formula & space group & method & remark & result \\
\hline
Cu1 Ge2 Ti1(112) & P4/nmm & RPBE & - & nitrogen adsorption energy calculated with the RPBE functional -0.10 eV \\
Cu1 H1 Ti1(001) & P4/nmm & r²SCAN & - & workfunction 4.2 eV \\
Si: the Si(001) surface with 1 B, 1 Cl and 4 H added, structure e9f254 & - & r²SCAN & - & E_rel (start = 0) -0.64 eV \\
Er2 Pt1 & Pnma & r²SCAN & 4f moments left out & net magnetic moment μ 0.0 Bohr magnetons per atom \\
BaSb2O6 & P-31m & r²SCAN & - & net magnetic moment μ 0.0 Bohr magnetons per atom \\
Tl knocked out of GaAs at −0.95% strain & - & VASP (LDA) & - & E_d 12.5 eV; electron threshold energy for knock-on displacement 695 keV; FP formation energy 5.05 eV; relaxation volume of the defect pair -4.63 Å^3 \\
B1 Be2 Cs1 S4 & Ima2 & r2SCAN+rVV10 & - & net magnetic moment μ 0.0 Bohr magnetons per atom \\
fluorite-type lanthanum dihydride(110) & - & PBE & - & workfunction 1.8 eV \\
magnesium-doped AlN with a dopant concentration of 10^15.2 cm⁻³, annealed at 900 °C after growth at 1180 °C, an anion share of 1 and a hydrogen partial pressure of 10^0 bar & - & VASP (PBEsol with hybrid band edges) & hydrogen from H2 or its compound with the anion, whichever gives it the lower chemical potential & acceptor binding energy 1.22 eV \\
Pt1 V7 & Pm-3 & PBE & - & atomic volume 14 Å3/atom \\
As2 O6 Pb1 & P-31m & r2SCAN+rVV10 & - & atomic volume 13 Å3/atom \\
C1 Pb1 Rh3 & Pm-3m & r²SCAN & - & atomic volume 14 Å3/atom \\
HfO2: monoclinic HfO2 with 1 Ag, 1 C, 1 O and 1 H added, in charge state +2, structure 9c5c06 & - & our DFT code (PBEsol) & - & E_rel (start = 0) -0.15 eV \\
Al1 F6 Li1 Mg1 & R3 & r²SCAN & - & calculated E_g 8.8 eV \\
Ba3 Gd2 La2 O9 & R3 & the learned potential PET-OMATPES, at its own relaxed structure and not DFT's & - & MLIP-relaxed volume 18.65 Å3/atom; MLFF-predicted E_form after MLFF relaxation -3.374 eV/atom; ML-potential decomposition energy (negative if stable, all structures relaxed with the same potential) 33 meV per atom \\
dissolved hydrogen in rhodium containing 25 parts per million iridium and held at 150 °C and −1 GPa & - & our DFT code (LDA) & positive pressure is hydrostatic tension & E_mig 0.565 eV; E_b of the trap -0.00807 eV; log10 of the apparent diffusivity in m²/s -13.05; log10(K_S,app [mol/(m³ Pa^½)]) -0.0476 \\